Computed values

monoclinic InGaZnO4 (indium gallium zinc oxide) (P2/m, No. 10), Fe-for-Ga substitution (Fe_Ga), Ga and Zn ordered in rows, charge 0, spin 5/2, about Cs symmetry, nucleus: O with 1 Ga at 1.87 Å, 2 Zn at 1.98 Å and 1 Fe at 2.17 Å, 2.17 Å from the atom with the most spin by DD-PBE0 on HSE06 geometries (remark: the sign means little, as η is near 1) → ¹⁷O quadrupolar coupling constant CQ -2.59 MHz
a-SiO2 with OH coverage of 4.1 nm⁻², reacted SiF2 (inserted into a surface Si-O bond), coverage 0.69 per nm² by r2SCAN on r2SCAN+rVV10 geometries (remark: one small patch, and a learned potential made the glass; the surface is metastable, as it has a lower form; other products may be lower) → vacuum level with the adsorbate relative to that of the adsorbate-free surface 0.55 eV